First-principles data

HSE06 predicts that AgCuAl<sub>6</sub> in #225 (remark: doubtful) has a DOS within ~0.2 eV of E<sub>F</sub> of 0.326 states/eV per atom. PBEsol gives ZnInSn in #129 a formation energy per atom of 0.12 eV/atom. r2SCAN predicts that CePdP in #194 has a total magnetic moment per atom of 0.34 μB per atom. MACE-MPA-0 (machine-learned potential) gives KSbS in P21/m a mean atomic volume of 36.0 Å³ per atom. r2SCAN+D4 gives TeS2 in C2 (+3.6% biaxial strain in the (100) plane) a strain-induced change in total energy of 10.66 meV/atom and an average in-plane stress (σ<sub>xx</sub> + σ<sub>yy</sub>)/2 (tensile > 0) of 1.746 GPa. HSE06 gives YNiAuZn in #160 (ε<sub>biax</sub> = +1.5% in the (0001) plane) (remark: without LO-TO splitting) a highest Γ-point phonon frequency of 184 cm⁻¹. HSE06 predicts that GaAl<sub>2</sub>P<sub>3</sub> in #44 (ε<sub>biax</sub> = +1% in the (001) plane) has a theoretical minimum direct band gap of 2.644 eV. HSE06 gives MgK<sub>2</sub>ZnF<sub>6</sub> in #225 a theoretical band gap E<sub>g</sub> of 8.16 eV. r2SCAN gives BaYO2Cl in P4mm a formation energy per atom of -3.30 eV/atom. SevenNet-l3i5 (machine-learned potential) predicts that TaRuCoZn in F-43m has a VRH shear modulus G of 50.50 GPa, an E<sub>Hill</sub> of 141.6 GPa, an elastic constant C<sub>11</sub> of 271.6 GPa, an elastic constant C<sub>12</sub> of 223.6 GPa, an elastic constant C<sub>44</sub> of 82.71 GPa and a Poisson's ratio ν<sub>H</sub> in the Hill approximation of 0.402. LDA gives Mn<sub>3</sub>Ru in #221 (remark: doubtful) a DOS within ~0.2 eV of E<sub>F</sub> of 1.478 states/eV per atom and an average Fermi velocity of 3.565 10⁵ m/s. LDA (VWN) predicts that ScZr2Al in P4/mmm has a DOS within ~0.2 eV of E<sub>F</sub> of 1.269 states/eV per atom and an average Fermi velocity of 2.262 10⁵ m/s.